Computed values

Task: estimate the MS2 result for the (010) ferroelectric sodium nitrite surface (d_slab = 10.8 Å).
Answer: ionization energy 6.6 eV

Task: estimate the GGA-PBE result for the (11-20) hexagonal molybdenum phosphide surface (d_slab = 4.9 Å).
Answer: mean distance to the nearest neighbour 2.410 Å, distance between the film's outermost nuclei 3.725 Å and shortest distance between two atoms 2.352 Å